Computed values

Q: What does r²SCAN give for ordered Ba0.5Sr0.5Au2AgZn2 (space group C2/m, monoclinic) (at 3 GPa)?
A: The lowest zone-center optical phonon frequency (negative if imaginary) is 40.31 cm^-1.

Q: What does PBEsol give for SrNi2As2 (space group I4/mmm, tetragonal) (under biaxial strain of +3% in the (100) plane)?
A: The lowest zone-center optical phonon frequency (negative if imaginary) is -60.74 cm^-1.